Simulation summary

Zr3Rh2PdZn2Al (Amm2) / r2SCAN / colour parameter L*: 80 / CIE 1976 a* coordinate: -3 / yellowness (b*): 4 / CIE 1976 a,b chroma: 5
YTiAu6 (Pmm2) / r2SCAN / distance between nearest gold atoms: 2.80 Å / shortest Ti–Au bond length: 2.83 Å / shortest Y–Au bond length: 2.96 Å
La3Pt3Ge (C2/m) / r2SCAN / plasma energy ħω_p: 2.67 eV / rms Fermi velocity ⟨v_F²⟩^(1/2): 2.98 ×10⁵ m/s / ρ_0λ product: 22.1 ×10⁻¹⁶ Ω m² / lowest Drude plasma frequency: 2.22 eV / largest intraband plasma frequency: 2.96 eV / resistivity–mean free path product along the best axis: 17.7 ×10⁻¹⁶ Ω m²
Ag2Ga2GeO6 (C2/m) / r2SCAN / electron m* at 5° relative to the a–b plane normal: 0.32 m_0 / electron effective mass along b: 0.48 m_0 / electron effective mass at 5° from the a axis: 0.49 m_0
La4ZnTe3 (Cmmm) / r2SCAN+rVV10 / average partial charge on lanthanum by Bader partitioning: 1.46 e / average partial charge on zinc by Bader partitioning: -1.61 e / average partial charge on tellurium by Bader partitioning: -1.41 e
Mg4Ir7Ge6 (Im-3m) / r2SCAN / elastic constant C11: 315 GPa / elastic constant C12: 109 GPa / elastic constant C44: 72.0 GPa
Na2MgIrO4 (P2/m) / r2SCAN / DOS(E_F): 0.29 per eV per atom
TlPuVO6 (C2) / r2SCAN / hole mass along the b-axis: 6.3 m_0 / hole eff. mass (4° from [10−1]): 11 m_0 / hole eff. mass (5° from [101]): 26 m_0
Ca2Ni4InSb3 (P-4m2) / r2SCAN / normalized first moment of the occupied Sb 5s projected density of states about E_F: -10.12 eV / per-atom electron population of the occupied Sb(5p) states: 4.0 / normalized first moment of the occupied Sb 5p projected density of states about E_F: -3.67 eV
Cu(HSeO3)2·2H2O (P21/c) / r2SCAN+rVV10 / enthalpy of formation: -0.95 eV/atom
Mg3NiAu4 (P4/mmm) / r2SCAN / reflectance at 450 nm: 77 % / reflectance at 550 nm: 75 % / reflectance at 633 nm: 74 % / reflectance at 650 nm: 74 %
AgV2(PO4)3 (R-3c) / r2SCAN+U / per-atom electron population of the occupied O(2p) states: 5.0 / DOS-weighted average of E − E_VBM over occupied O 2p states: -3.97 eV
PrAsO4 (I41/a) / r2SCAN / EFG tensor eigenvalue V_zz for As: 3.33 ×10²¹ V/m² / quadrupole asymmetry parameter for arsenic: 0.00 / magnitude of C_Q(As): 25.0 MHz / As NQR frequency ν_NQR (highest line): 12.5 MHz / EFG tensor eigenvalue V_zz for O: 13.4 ×10²¹ V/m² / quadrupole asymmetry parameter for oxygen: 0.21
Li4RuPdGa2 (P-4m2) / r2SCAN / real permittivity ε′ at 633 nm: -11 / absorptive part ε_2 of the complex permittivity for 633 nm light: 15
BaCa2Zn6 (P6/mmm) / r2SCAN (remark: metallic, and in good metals electrons carry most of the heat) / bulk-to-shear modulus ratio: 2.50 / longitudinal speed of sound: 3.50 km/s / transverse sound velocity: 1.79 km/s / mean sound velocity v_m: 2.00 km/s / θ_D: 207 K / minimum lattice contribution to the thermal conductivity: 0.48 W/m-K
MgCoSi3 (Cmmm) / r2SCAN / per-atom electron population of the occupied Co(3d) states: 8.2 / normalized first moment of the occupied Co 3d projected density of states about E_F: -2.24 eV / per-atom electron population of the occupied Si(3p) states: 3.0 / normalized first moment of the occupied Si 3p projected density of states about E_F: -4.07 eV